Simulation summary

Compound	Symmetry	Theory	Average DOS within approximately ±0.4 eV of the Fermi level [states/eV per atom]
Ge1 La1 Ru1 Si2	#107	HSE06	0.294